a collision-limit estimate on r²SCAN-D4//PBE0-D3(BJ) predicts that the gas-phase reaction Ag(dmp) → Ag + dmp (dmp: 3-dimethylaminopropyl) (remark: not checked against measurements) has a log10 of an upper bound on the high-pressure rate constant in s⁻¹ (200 °C) of -1.4, a log10 of an upper bound on the high-pressure rate constant in s⁻¹ (300 °C) of 1.9 and a log10 of an upper bound on the high-pressure rate constant in s⁻¹ (400 °C) of 4.2.
a collision-limit estimate on ωB97M(2)//PBE0-D3(BJ) predicts that the gas-phase reaction [ScCl3]2 → 2 ScCl3 (remark: not checked against measurements) has a log10 of an upper bound on the high-pressure rate constant in s⁻¹ (200 °C) of -4.4, a log10 of an upper bound on the high-pressure rate constant in s⁻¹ (300 °C) of -0.4 and a log10 of an upper bound on the high-pressure rate constant in s⁻¹ (400 °C) of 2.4.
a collision-limit estimate on PBE0-D3(BJ) gives the gas-phase reaction CoMe(CO)4 → CoMe(CO)3 + CO (remark: not checked against measurements; a ground state's spin is unsure) a log10 of an upper bound on the high-pressure rate constant in s⁻¹ (200 °C) of 5.1, a log10 of an upper bound on the high-pressure rate constant in s⁻¹ (300 °C) of 7.5 and a log10 of an upper bound on the high-pressure rate constant in s⁻¹ (400 °C) of 9.1.
a collision-limit estimate on ωB97M-V//PBE0-D3(BJ) predicts that the gas-phase reaction SnMe3(NSi2H6) → SnMe3 + NSi2H6 (NSi2H6: disilylamido) (remark: not checked against measurements) has a log10 of an upper bound on the high-pressure rate constant in s⁻¹ (200 °C) of -21.0, a log10 of an upper bound on the high-pressure rate constant in s⁻¹ (300 °C) of -14.0 and a log10 of an upper bound on the high-pressure rate constant in s⁻¹ (400 °C) of -9.0.
a collision-limit estimate on PBE0-D3(BJ) predicts that the gas-phase reaction SbH2(nPr) → SbH2 + nPr (remark: not checked against measurements) has a log10 of an upper bound on the high-pressure rate constant in s⁻¹ (200 °C) of -5.4, a log10 of an upper bound on the high-pressure rate constant in s⁻¹ (300 °C) of -1.1 and a log10 of an upper bound on the high-pressure rate constant in s⁻¹ (400 °C) of 1.8.
a collision-limit estimate on PBE0-D3(BJ) predicts that the gas-phase reaction [Al(vinyl)Cl2]2 → 2 Al(vinyl)Cl2 (remark: not checked against measurements) has a log10 of an upper bound on the high-pressure rate constant in s⁻¹ (200 °C) of 5.6, a log10 of an upper bound on the high-pressure rate constant in s⁻¹ (300 °C) of 8.1 and a log10 of an upper bound on the high-pressure rate constant in s⁻¹ (400 °C) of 9.8.
a collision-limit estimate on PBE0-D3(BJ) predicts that the gas-phase reaction GeCl3(NHEt) → GeCl3 + NHEt (remark: not checked against measurements) has a log10 of an upper bound on the high-pressure rate constant in s⁻¹ (200 °C) of -14.8, a log10 of an upper bound on the high-pressure rate constant in s⁻¹ (300 °C) of -8.8 and a log10 of an upper bound on the high-pressure rate constant in s⁻¹ (400 °C) of -4.6.
a collision-limit estimate on ωB97M(2)//PBE0-D3(BJ) predicts that the gas-phase reaction Cr(PF3)5 → Cr(PF3)4 + PF3 (remark: not checked against measurements) has a log10 of an upper bound on the high-pressure rate constant in s⁻¹ (200 °C) of -2.3, a log10 of an upper bound on the high-pressure rate constant in s⁻¹ (300 °C) of 1.3 and a log10 of an upper bound on the high-pressure rate constant in s⁻¹ (400 °C) of 3.8.